Calculated properties

Within DFT-r2SCAN, an O vacancy near the interface of SiO2 on polar 4H-SiC surfaces (2.6 Å into the amorphous SiO2 from interface 1, the Si face, (0001), of 4H-SiC against SiO2, at a site bonded to 2 Si) (remark: one site in one model; a metastable level in HSE06; the carrier is trapped on other atoms nearby; not converged with the cell's size; the same calculation in HSE06 missed its lab check) is found to have a +2/+1 trap level above the valence band edge of 4H-SiC of 0.61 eV.